Simulation summary

1. hydroxylated α-cristobalite SiO₂(101) (single silanols, 4.9 OH/nm²), N atom (in C2H9N2Si; bonded to 2 C and Si; accepting an H bond from O) of the adsorbed product of the step O-SiH(NMe2)2* + NH3 → O-SiH(NH2)(NMe2)* + HNMe2 (earlier: SiH(NMe2)3 binds at O-H and loses NMe2 as HNMe2), adsorption density 0.61 nm⁻²: r²SCAN ΔSCF on r²SCAN+rVV10 geometries (remark: not checked against measurements; the product may have lower forms) EB(N 1s) − EB(N 1s, N bonded to 2 C and Si in gas-phase SiH(NMe2)3) 0.63 eV, N 1s XPS binding energy shift due to initial-state effects, relative to N attached to 2 C and Si in 3DMAS vapor 1.22 eV, ΔEFS(N 1s) relative to N bonded to 2 C and Si in gaseous SiH(NMe2)3 -0.59 eV